[r2SCAN meta-GGA] Ti2NbO (Cmmm), (100) surface: work function = 4.09 eV
[HSE06+D3] CuP2 (P21/c): energy of formation = -0.18 eV/atom; vs observed: formation enthalpy = -121 kJ/mol, or -0.418 eV/atom (298 K)
[r2SCAN meta-GGA] Hf6CoAl2 (P-62m): energy of formation = -0.33 eV/atom
[HSE06 hybrid DFT] Al2Si2O7 (C2/c): computed least direct gap = 7.20 eV
[r2SCAN meta-GGA] MgAg5 (P-62m), (0001) surface: surface energy = 0.92 J/m2
[r2SCAN meta-GGA] Li3MnO3 (P42/mnm): volume = 9.8 Å³/atom
[r2SCAN meta-GGA] BiInS2 (P21/m): energy of formation = -0.55 eV/atom
[r2SCAN meta-GGA] CeThSi4 (I-4m2): energy of formation = -0.64 eV/atom
[r2SCAN meta-GGA] Cu2BeSiTe4 (I-42m), (101) surface: surface energy = 0.44 J/m2
[r2SCAN meta-GGA] Sc2SbS (Pnma): surface energy of the lowest termination of the easiest face = 0.86 J/m², work function of the lowest termination of the easiest face = 4.22 eV
[r2SCAN+rVV10] Li6Si2O7 (P-421m): energy of formation = -2.64 eV/atom
[r2SCAN+rVV10] Mn3Fe (Immm), (010) surface: surface energy = 2.42 J/m2